First-principles data

DFT (LDA) gives monoclinic BaPdO₃ (C2/m) an energy per atom referenced to the P63mc structure of 0.19 meV per atom.